CuN2TiTl [P-4m2] was studied in PBEsol, where its heat of formation equals -0.35 eV atom⁻¹.